## tetragonal Pb6HgTe7 [I4/mmm]
hybrid DFT (HSE06) results
calculated band gap: 0.32 eV

## tetragonal Ti2InGa [P4/mmm]
LAK results
calculated band gap: 0.00 eV